First-principles data

Ta3SBr4Cl3 (space group P3m1); r²SCAN+rVV10 shifted to the HSE06 gap; theoretical onset above band gap: 0.00 eV; onset of direct absorption at 10 per μm: 1.87 eV; direct absorption at 589 nm: 10 per μm; efficiency of an ideal solar cell 0.5 μm thick by direct absorption: 26.3 %
TlVBr4 (space group C2/m); r²SCAN+U+rVV10 shifted to the HSE06 gap; theoretical onset above band gap: 0.05 eV; onset of direct absorption at 10 per μm: 2.53 eV; direct absorption at 589 nm: 8.9 per μm; efficiency of an ideal solar cell 0.5 μm thick by direct absorption: 22.1 %
Rb2CeTe3 (space group C2/m); r²SCAN+rVV10 shifted to the HSE06 gap; theoretical onset above band gap: 0.10 eV; onset of direct absorption at 10 per μm: 1.63 eV; direct absorption at 589 nm: 24 per μm; efficiency of an ideal solar cell 0.5 μm thick by direct absorption: 29.6 %
SnGeSe3 (space group P2_1/c); r²SCAN+rVV10 shifted to the HSE06 gap; theoretical onset above band gap: 0.35 eV; onset of direct absorption at 10 per μm: 2.28 eV; direct absorption at 589 nm: 3.4 per μm; efficiency of an ideal solar cell 0.5 μm thick by direct absorption: 20.2 %
LaBiMn2O6 (space group Pmc2_1); r²SCAN+U shifted to the HSE06 gap; theoretical onset above band gap: 0.89 eV; onset of direct absorption at 10 per μm: 2.63 eV; direct absorption at 589 nm: 0.086 per μm; efficiency of an ideal solar cell 0.5 μm thick by direct absorption: 10.0 %
β-CdIn2Se4 (space group I-4); r²SCAN+rVV10 shifted to the HSE06 gap; theoretical onset above band gap: 0.04 eV; onset of direct absorption at 10 per μm: 2.97 eV; direct absorption at 589 nm: 3.6 per μm; efficiency of an ideal solar cell 0.5 μm thick by direct absorption: 24.2 %
Rb4Ag2SbAs (space group Amm2); r²SCAN+rVV10 shifted to the HSE06 gap; theoretical onset above band gap: 0.48 eV; onset of direct absorption at 10 per μm: 2.48 eV; direct absorption at 589 nm: 0.48 per μm; efficiency of an ideal solar cell 0.5 μm thick by direct absorption: 16.9 %
KGaAsH (space group P3m1); r²SCAN shifted to the HSE06 gap; theoretical onset above band gap: 0.02 eV; onset of direct absorption at 10 per μm: 2.39 eV; direct absorption at 589 nm: 4.4 per μm; efficiency of an ideal solar cell 0.5 μm thick by direct absorption: 24.3 %
Tl3TeCl (space group C2/m); r²SCAN+rVV10 shifted to the HSE06 gap; theoretical onset above band gap: 0.13 eV; onset of direct absorption at 10 per μm: 2.06 eV; direct absorption at 589 nm: 11 per μm; efficiency of an ideal solar cell 0.5 μm thick by direct absorption: 28.9 %
Ce3AlVS7 (space group P6_3); r²SCAN shifted to the HSE06 gap; theoretical onset above band gap: 0.01 eV; onset of direct absorption at 10 per μm: 2.97 eV; direct absorption at 589 nm: 0.00 per μm; efficiency of an ideal solar cell 0.5 μm thick by direct absorption: 11.4 %
Tl2AgBr3Cl (space group Amm2); r²SCAN+rVV10 shifted to the HSE06 gap; theoretical onset above band gap: 0.14 eV; onset of direct absorption at 10 per μm: 0.98 eV; direct absorption at 589 nm: 6.4 per μm; efficiency of an ideal solar cell 0.5 μm thick by direct absorption: 23.9 %
KLi2AcBi2 (space group P-3m1); r²SCAN+rVV10 shifted to the HSE06 gap; theoretical onset above band gap: 0.44 eV; onset of direct absorption at 10 per μm: 1.62 eV; direct absorption at 589 nm: 49 per μm; efficiency of an ideal solar cell 0.5 μm thick by direct absorption: 20.6 %
Rb3NpPu3S8 (space group R-3m); r²SCAN+rVV10 shifted to the HSE06 gap; theoretical onset above band gap: 0.24 eV; onset of direct absorption at 10 per μm: 2.43 eV; direct absorption at 589 nm: 2.7 per μm; efficiency of an ideal solar cell 0.5 μm thick by direct absorption: 18.3 %
Ra2CeS4 (space group Pbam); r²SCAN+rVV10 shifted to the HSE06 gap; theoretical onset above band gap: 0.18 eV; onset of direct absorption at 10 per μm: 2.69 eV; direct absorption at 589 nm: 0.00 per μm; efficiency of an ideal solar cell 0.5 μm thick by direct absorption: 11.6 %
Cs3K2AgBi2 (space group R-3m); r²SCAN+rVV10 shifted to the HSE06 gap; theoretical onset above band gap: 0.40 eV; onset of direct absorption at 10 per μm: 2.00 eV; direct absorption at 589 nm: 13 per μm; efficiency of an ideal solar cell 0.5 μm thick by direct absorption: 20.9 %
Zn2RhF8 (space group C2/m); r²SCAN shifted to the HSE06 gap; theoretical onset above band gap: 0.12 eV; onset of direct absorption at 10 per μm: 2.40 eV; direct absorption at 589 nm: 0.00 per μm; efficiency of an ideal solar cell 0.5 μm thick by direct absorption: 7.9 %
CdMnSe2 (space group P3m1); r²SCAN+rVV10 shifted to the HSE06 gap; theoretical onset above band gap: 0.06 eV; onset of direct absorption at 10 per μm: 3.27 eV; direct absorption at 589 nm: 0.00 per μm; efficiency of an ideal solar cell 0.5 μm thick by direct absorption: 14.8 %
RbTlSe (space group P2_1/m); r²SCAN+rVV10 shifted to the HSE06 gap; theoretical onset above band gap: 0.34 eV; onset of direct absorption at 10 per μm: 2.79 eV; direct absorption at 589 nm: 0.00 per μm; efficiency of an ideal solar cell 0.5 μm thick by direct absorption: 14.1 %
V2Ru2SbAs (space group Pm); r²SCAN shifted to the HSE06 gap; theoretical onset above band gap: 0.53 eV; onset of direct absorption at 10 per μm: 1.82 eV; direct absorption at 589 nm: 64 per μm; efficiency of an ideal solar cell 0.5 μm thick by direct absorption: 19.1 %
InGaAl2S6 (space group C2/c); r²SCAN shifted to the HSE06 gap; theoretical onset above band gap: 0.34 eV; onset of direct absorption at 10 per μm: 3.99 eV; direct absorption at 589 nm: 0.00 per μm; efficiency of an ideal solar cell 0.5 μm thick by direct absorption: 6.7 %
CaCuCmO3Cl (space group P4/nmm); r²SCAN shifted to the HSE06 gap; theoretical onset above band gap: 0.70 eV; onset of direct absorption at 10 per μm: 3.50 eV; direct absorption at 589 nm: 0.00 per μm; efficiency of an ideal solar cell 0.5 μm thick by direct absorption: 3.0 %
Tl3Bi2ScTe6 (space group C2/m); r²SCAN+rVV10 shifted to the HSE06 gap; theoretical onset above band gap: 0.37 eV; onset of direct absorption at 10 per μm: 1.90 eV; direct absorption at 589 nm: 30 per μm; efficiency of an ideal solar cell 0.5 μm thick by direct absorption: 21.8 %
CsRuHBr6 (space group P-1); r²SCAN+rVV10 shifted to the HSE06 gap; theoretical onset above band gap: 0.28 eV; onset of direct absorption at 10 per μm: 2.03 eV; direct absorption at 589 nm: 30 per μm; efficiency of an ideal solar cell 0.5 μm thick by direct absorption: 26.3 %
CsSr2OsO5 (space group Immm); r²SCAN shifted to the HSE06 gap; theoretical onset above band gap: 0.10 eV; onset of direct absorption at 10 per μm: 2.80 eV; direct absorption at 589 nm: 0.00 per μm; efficiency of an ideal solar cell 0.5 μm thick by direct absorption: 7.9 %
Tl3Sc3USe8 (space group R-3m); r²SCAN+rVV10 shifted to the HSE06 gap; theoretical onset above band gap: 0.27 eV; onset of direct absorption at 10 per μm: 3.07 eV; direct absorption at 589 nm: 2.9 per μm; efficiency of an ideal solar cell 0.5 μm thick by direct absorption: 19.4 %
KTcCl5 (space group P-1); r²SCAN+rVV10 shifted to the HSE06 gap; theoretical onset above band gap: 0.62 eV; onset of direct absorption at 10 per μm: 3.24 eV; direct absorption at 589 nm: 0.00 per μm; efficiency of an ideal solar cell 0.5 μm thick by direct absorption: 6.0 %
Ba5Ru2O9(O2) (space group C2/c); r²SCAN shifted to the HSE06 gap; theoretical onset above band gap: 0.06 eV; onset of direct absorption at 10 per μm: 2.92 eV; direct absorption at 589 nm: 0.00 per μm; efficiency of an ideal solar cell 0.5 μm thick by direct absorption: 7.6 %
ZnBe2Te3 (space group Cc); r²SCAN shifted to the HSE06 gap with spin–orbit coupling; theoretical onset above band gap: 0.88 eV; onset of direct absorption at 10 per μm: 3.68 eV; direct absorption at 589 nm: 0.00 per μm; efficiency of an ideal solar cell 0.5 μm thick by direct absorption: 2.1 %
Ca2ZnBiAs (space group P2_1/m); r²SCAN shifted to the HSE06 gap with spin–orbit coupling; theoretical onset above band gap: 0.17 eV; onset of direct absorption at 10 per μm: 1.62 eV; direct absorption at 589 nm: 32 per μm; efficiency of an ideal solar cell 0.5 μm thick by direct absorption: 15.9 %
HgP (space group R-3m); r²SCAN+rVV10 shifted to the HSE06 gap; theoretical onset above band gap: 0.72 eV; onset of direct absorption at 10 per μm: 0.96 eV; direct absorption at 589 nm: 63 per μm; efficiency of an ideal solar cell 0.5 μm thick by direct absorption: 0.4 %
Pa2VO6 (space group Pnnm); r²SCAN shifted to the HSE06 gap; theoretical onset above band gap: 0.17 eV; onset of direct absorption at 10 per μm: 1.99 eV; direct absorption at 589 nm: 11 per μm; efficiency of an ideal solar cell 0.5 μm thick by direct absorption: 21.5 %
K2NaAgSe2 (space group Ibam); r²SCAN+rVV10 shifted to the HSE06 gap; theoretical onset above band gap: 0.08 eV; onset of direct absorption at 10 per μm: 3.38 eV; direct absorption at 589 nm: 0.00 per μm; efficiency of an ideal solar cell 0.5 μm thick by direct absorption: 16.7 %